Calculated properties

The C-Ga pair (C(N)–Ga(Al)) in AlN (aluminum nitride) (most stable geometry for each charge state) was studied in HSE06 (remark: not checked against measurements), where its relaxation volume (charge 0) equals 5.7 Å³, its slope of the formation energy with tensile biaxial strain in the (001) plane (charge 0) equals -158 meV/%, its slope of the formation energy with tensile strain under uniaxial stress along [100] (charge 0, minimum over orientations) equals -62 meV/% and its slope of the formation energy with tensile strain under uniaxial stress along [100] (charge 0, maximum over orientations) equals -52 meV/%. Within DD-r2SCAN, Ta on Ga's site in zinc-blende GaAs (F-43m) (in its lowest form at each charge) is found to have a relaxation volume (charge +1, Fermi level at the valence band top) of 9.2 Å³, a relaxation volume (charge +1, Fermi level at the conduction band bottom) of 27.4 Å³, a slope of the formation energy with tensile biaxial strain in the (001) plane (charge +1, Fermi level at the valence band top, minimum over orientations) of -55 meV/%, a slope of the formation energy with tensile biaxial strain in the (001) plane (charge +1, Fermi level at the valence band top, maximum over orientations) of -37 meV/%, a slope of the formation energy with tensile strain under uniaxial stress along [110] (charge +1, Fermi level at the valence band top, minimum over orientations) of -27 meV/% and a slope of the formation energy with tensile strain under uniaxial stress along [110] (charge +1, Fermi level at the valence band top, maximum over orientations) of -18 meV/%. Within DD-r2SCAN, Ga on Si's site next to Mg on Si's site in 4H-SiC (P63mc) (in its lowest form at each charge) (remark: not checked against measurements) is found to have a relaxation volume (charge 0) of 11.7 Å³, a slope of the formation energy with tensile biaxial strain in the (001) plane (charge 0) of -354 meV/%, a slope of the formation energy with tensile strain under uniaxial stress along [100] (charge 0, minimum over orientations) of -143 meV/% and a slope of the formation energy with tensile strain under uniaxial stress along [100] (charge 0, maximum over orientations) of -137 meV/%. Bromine trapped by the nickel vacancy in Ni3Si (trinickel silicide) (No. 221) (Br coordination: 11 Ni + 1 Si, one Si atom shifted from Si site to Ni site) was studied in r2SCAN (remark: rough, from a coarse k-mesh), where its relaxation volume equals 10.7 Å³. The Ca-Zr pair (Ca(Y)–Zr(Y)) in cubic yttria (No. 206) (most stable geometry for each charge state) was studied in HSEsol (remark: not checked against measurements), where its relaxation volume (charge 0) equals -5.1 Å³, its slope of the formation energy with tensile biaxial strain in the (001) plane (charge 0, minimum over orientations) equals 43 meV/%, its slope of the formation energy with tensile biaxial strain in the (001) plane (charge 0, maximum over orientations) equals 57 meV/%, its slope of the formation energy with tensile strain under uniaxial stress along [110] (charge 0, minimum over orientations) equals 2 meV/% and its slope of the formation energy with tensile strain under uniaxial stress along [110] (charge 0, maximum over orientations) equals 37 meV/%. The Cd-Mn pair (Cd(Ga)–Mn(Ga)) in GaN (gallium(III) nitride) (most stable geometry for each charge state) was studied in HSE06 (remark: not checked against measurements), where its relaxation volume (charge -1, Fermi level at the valence band top) equals 9.6 Å³, its relaxation volume (charge -1, Fermi level at the conduction band bottom) equals 3.5 Å³, its slope of the formation energy with tensile biaxial strain in the (001) plane (charge -1, Fermi level at the valence band top) equals -193 meV/%, its slope of the formation energy with tensile strain under uniaxial stress along [100] (charge -1, Fermi level at the valence band top, minimum over orientations) equals -82 meV/% and its slope of the formation energy with tensile strain under uniaxial stress along [100] (charge -1, Fermi level at the valence band top, maximum over orientations) equals -57 meV/%. Within HSEsol, the Ga-Sb pair (Ga(Sn)–Sb(Sn)) in rutile stannic oxide (most stable geometry for each charge state) (remark: the pair may not be bound; not checked against measurements) is found to have a relaxation volume (charge +2, Fermi level at the valence band top) of -4.6 Å³ and a relaxation volume (charge +2, Fermi level at the conduction band bottom) of 12.5 Å³. Within r2SCAN, a Sn dopant on a Zn site (Sn(Zn)) in ZnTe (zinc telluride) (most stable geometry for each charge state) (remark: not checked against measurements) is found to have a relaxation volume (charge +1, Fermi level at the valence band top) of 26.4 Å³, a relaxation volume (charge +1, Fermi level at the conduction band bottom) of 42.5 Å³, a slope of the formation energy with tensile biaxial strain in the (001) plane (charge +1, Fermi level at the valence band top) of -75 meV/% and a slope of the formation energy with tensile strain under uniaxial stress along [110] (charge +1, Fermi level at the valence band top) of -37 meV/%. Within r2SCAN, Pt on Ga's site in CuAu-I ordered InGaAs2 (P-4m2) (an ordered alloy, in its lowest form at each charge) (remark: the spin is unsure; not checked against measurements) is found to have a relaxation volume (charge +1, Fermi level at the valence band top) of -1.3 Å³, a relaxation volume (charge +1, Fermi level at the conduction band bottom) of 14.1 Å³, a slope of the formation energy with tensile biaxial strain in the (001) plane (charge +1, Fermi level at the valence band top) of -89 meV/%, a slope of the formation energy with tensile strain under uniaxial stress along [100] of the tetragonal cell (charge +1, Fermi level at the valence band top, minimum over orientations) of -107 meV/% and a slope of the formation energy with tensile strain under uniaxial stress along [100] of the tetragonal cell (charge +1, Fermi level at the valence band top, maximum over orientations) of 19 meV/%. The B-Pt pair (B(Si)–Pt(Si)) in Si (silicon) (most stable geometry for each charge state) was studied in DD-r2SCAN, where its relaxation volume (charge -1, Fermi level at the valence band top) equals -21.6 Å³, its relaxation volume (charge -1, Fermi level at the conduction band bottom) equals -18.9 Å³, its slope of the formation energy with tensile biaxial strain in the (001) plane (charge -1, Fermi level at the valence band top) equals 169 meV/%, its slope of the formation energy with tensile strain under uniaxial stress along [110] (charge -1, Fermi level at the valence band top, minimum over orientations) equals 28 meV/% and its slope of the formation energy with tensile strain under uniaxial stress along [110] (charge -1, Fermi level at the valence band top, maximum over orientations) equals 130 meV/%. Ir at an interstitial site (Ir(i)) in alpha-aluminum oxide (most stable geometry for each charge state) was studied in r2SCAN (remark: not checked against measurements), where its relaxation volume (charge +2, Fermi level at the valence band top) equals 19.6 Å³ and its relaxation volume (charge +2, Fermi level at the conduction band bottom) equals 35.5 Å³. Within HSE06, the Be-F pair (Be(Ga)–F(O)) in β-gallium(III) oxide (most stable geometry for each charge state) (remark: not checked against measurements) is found to have a relaxation volume (charge 0) of -5.9 Å³, a slope of the formation energy with tensile biaxial strain in the (001) plane (charge 0) of 173 meV/% and a slope of the formation energy with tensile strain under uniaxial stress along [100] (charge 0) of 38 meV/%.